| Crystal | Space group | Method | Result |
|---|---|---|---|
| KFeCl3 | C2/m | r2SCAN+U+rVV10 | calculated band gap 3.13 eV |
| RhPt3Sn2 | Pmc21 | r2SCAN | reflectance (450 nm) 51 %; reflectance (550 nm) 54 %; reflectance (633 nm) 57 %; reflectance (650 nm) 58 % |
| LaAuIn | P-62m | r2SCAN | interband ε2 (3 eV) 11; interband ε2 (5 eV) 7.0 |
| SrAlIO6 | P-31c | r2SCAN | electron effective mass 0.70 m_e |
| La2FeAlO6 | R-3 | r2SCAN+U | mean Bader basin volume (La) 17.1 Å³; mean Bader basin volume (Fe) 7.1 Å³; mean Bader basin volume (Al) 3.1 Å³; mean Bader basin volume (O) 11.9 Å³ |
| C6H8Cl2N2Pt | P2/c | r2SCAN+rVV10 | hole mass (along c) 0.23 m_e; hole mass (normal to the bc plane) 18 m_e |
| Na2EuIO6 | P21/c | r2SCAN | mean Bader charge (Na) 0.89 e; mean Bader charge (Eu) 2.14 e; mean Bader charge (I) 3.70 e; mean Bader charge (O) -1.27 e |
| KNa2FeO3 | Pnma | r2SCAN+U | nearest neighbours (Fe–O) 1.86 Å; nearest neighbours (Na–O) 2.30 Å; nearest neighbours (K–O) 2.72 Å |
| Ca2PdAs2 | C2/m | r2SCAN | states at the Fermi level 0.21 per eV per atom |
| Sr8PtBi5 | I-4 | r2SCAN+rVV10 | mean Bader basin volume (Sr) 21.7 Å³; mean Bader basin volume (Pt) 45.5 Å³; mean Bader basin volume (Bi) 55.4 Å³ |
| Mg14NiBi | P-6m2 | r2SCAN | nearest neighbours (Mg–Ni) 2.94 Å; nearest neighbours (Mg–Mg) 2.98 Å; nearest neighbours (Mg–Bi) 3.14 Å |
| ScZnAl | Immm | r2SCAN | mean Bader charge (Sc) 1.43 e; mean Bader charge (Zn) -1.30 e; mean Bader charge (Al) -0.13 e |
| LiUF4 | C2/c | r2SCAN+U | electrons per atom (filled shells, U 6d) 0.9; band centre from the valence band top (filled shells, U 6d) -7.60 eV; electrons per atom (filled shells, U 5f) 3.2; band centre from the valence band top (filled shells, U 5f) -0.09 eV; electrons per atom (filled shells, F 2p) 5.6; band centre from the valence band top (filled shells, F 2p) -6.88 eV |
| Sr2YIrO6 | Fm-3m | r2SCAN | nearest neighbours (Ir–O) 1.94 Å; nearest neighbours (Y–O) 2.17 Å; nearest neighbours (Sr–O) 2.91 Å |
| Np2PuScP4 | P2/m | r2SCAN | site moments (Pu) 4.57 μB |
| Sr8Rh3RuO16 | I-4 | r2SCAN | mean Bader basin volume (Sr) 16.3 Å³; mean Bader basin volume (Rh) 10.7 Å³; mean Bader basin volume (Ru) 9.7 Å³; mean Bader basin volume (O) 13.2 Å³ |
| ScNi2In2 | P4/nmm | r2SCAN | formation energy -0.18 eV/atom |
| TiMnB | P-62m | r2SCAN | log moment slope with log volume 2.04; hydrostatic bulk modulus 192 GPa |
| YNi4Sn | Cmmm | r2SCAN | electrons per atom (filled shells, Sn 5p) 3.1; band centre from the Fermi level (filled shells, Sn 5p) -3.92 eV |
| Zr4Co3Ga16 | P4/mmm | r2SCAN | electrons per atom (filled shells, Zr 4d) 3.2; band centre from the Fermi level (filled shells, Zr 4d) -3.06 eV; electrons per atom (filled shells, Co 3d) 8.1; band centre from the Fermi level (filled shells, Co 3d) -2.10 eV; electrons per atom (filled shells, Ga 4s) 1.0; band centre from the Fermi level (filled shells, Ga 4s) -7.30 eV |
| La3Ni7Ga2 | R-3m | r2SCAN | field gradient Vzz (Ga) -7.31 ×10²¹ V/m²; field gradient's asymmetry (Ga) 0.00; quadrupole coupling size (Ga) 30.2 MHz; highest NQR line (Ga) 15.1 MHz |
| La5Ag4Al | P4/mmm | r2SCAN | bulk modulus 54 GPa |
| HfRuGa | P-62m | r2SCAN | interband ε2 (3 eV) 19; interband ε2 (5 eV) 10 |
| Co5PtS8 | F-43m | r2SCAN | states at Fermi level with spin-orbit coupling 0.37 per eV per atom; cohesive energy with spin-orbit coupling 4.18 eV/atom |